beta-O (R-3m): theory against experiment

### Lattice constant a
| source | value | notes |
|---|---|---|
| r²SCAN+D3(BJ) | 3.319 Å | calculated |
| experiment | 3.307 Å | β, 38 K |

### Density
| source | value | notes |
|---|---|---|
| rVV10 | 1.504 g/cm³ | calculated |
| HSE06+D3 | 1.394 g/cm³ | calculated |
| r²SCAN+D3(BJ) | 1.529 g/cm³ | calculated |
| experiment | 1.495 g/cm³ | β, crystallographic |